DFT results

When K2Y4Cu4Se9 (C2/m, no. 12) is calculated with DFT-HSE06, the computed bandgap is 1.58 eV.

We ran DFT-HSE06 on Zn2AsBr (I-42d, no. 122) and found that its computed bandgap is 2.20 eV.

We ran DFT-HSE06 on chalcopyrite AgGaS2 and found that its computed bandgap is 2.25 eV. In the lab, it shows a band gap of 2.73 eV (direct).

We ran DFT-HSE06 on Rb2PbCuF6 (I4/m, no. 87) and found that its computed bandgap is 3.80 eV.

We ran DFT-r2SCAN on LaY14Zr (P4/mmm, no. 123) and found that its computed bandgap is 0.00 eV.

When Na2PbO3 (C2/m, no. 12) is calculated with DFT-r2SCAN, the computed bandgap is 1.79 eV.

When YUO4 (R-3m, no. 166) is calculated with DFT-HSE06, the computed bandgap is 2.71 eV.

When C5H9N2O8Yb (C222_1, no. 20) is calculated with DFT-HSE06, the computed bandgap is 4.82 eV.